Simulation summary

formula, space group, theory, bulk modulus [GPa], lab value
KNb3O8, "Cmcm, no. 63", r²SCAN, 68, -
La2SbH3, "P-3m1, no. 164", r²SCAN, 64, -
BaGe3, P63/mmc, r2SCAN+rVV10, 37, -
Dy3SiS2, "Immm, no. 71", r²SCAN, 88, -
CrCd4Zn3Sn8Sb16, "I-4, no. 82", r2SCAN+rVV10, 47, -
Sc2GaVO6, "Ibca, no. 73", r2SCAN+U, 197, -
Cu2Al2TeS3, C2, r²SCAN, 77, -
Sr3GaGe3, "C2/m, no. 12", r2SCAN+rVV10, 44, -
MgZrCl6, P-31c, r2SCAN+rVV10, 17, -
LiSbF6, "Fm-3m, no. 225", r2SCAN+rVV10, 39, -
RuRh5, Cmmm, r²SCAN, 291, -
Nb2WMo2, "Cmcm, no. 63", r²SCAN, 241, -
YMn6Ge6, "P6/mmm, no. 191", r²SCAN, 133, -
Hf3Co8Cu, "Cmcm, no. 63", r²SCAN, 180, -
Sb2AsS2, "C2/m, no. 12", r2SCAN+rVV10, 34, -
Hg8Tl, "I4/mmm, no. 139", r2SCAN+rVV10, 27, -
Sc5C2Cl9, P-1, r²SCAN, 30, -
rock-salt InP, "Fm-3m, no. 225", r²SCAN, 85, "bulk modulus = 130 GPa (NaCl, high-pressure phase, extrapolated to zero pressure, ADXD)"
Sc3AsN, "Cmcm, no. 63", r²SCAN, 120, -
Sr2BeN2, I4/mmm, r²SCAN, 77, -
Cu3NbTe2S2, Cmm2, r²SCAN, 40, -
LiTi4N5, "I4/m, no. 87", r²SCAN, 262, -
Ni3PtGe4, "P2_1/m, no. 11", r²SCAN, 152, -
RbC8, Fddd, r²SCAN, 105, -
TiAsTe, "Immm, no. 71", r²SCAN, 87, -
La2GaN3, "C2/c, no. 15", r2SCAN+rVV10, 137, -
HgReO4, "P2_1/c, no. 14", r2SCAN+rVV10, 26, -
Ruddlesden-Popper Ca4Ti3O10, -, r2SCAN+rVV10, 172, -
Y5Al2O2, "Imma, no. 74", r²SCAN, 74, -
Sc2N, "P-3m1, no. 164", r²SCAN, 103, -
Sr6Bi3O2, "I4/mmm, no. 139", r2SCAN+rVV10, 42, -
LaCo2GeC, Cmcm, r²SCAN, 124, -